We ran r2SCAN+rVV10 on a Sn atom (bonded to 4 N, and to O of the surface) of intact adsorbed Sn(NMe2)4 on hydroxylated monoclinic ZrO2(-111) surface (4.5 bridging OH/nm²) (coverage 0.75 per nm²) (remark: a bond of the surface opens) and found that its Sn-N bond length (min) is 2.06 angstrom, its maximum Sn–N bond length is 2.16 angstrom, its adsorbate–surface Sn–O bond length is 2.27 angstrom and its z coordinate relative to the highest non-hydrogen atom of the slab without adsorbate is 1.8 angstrom.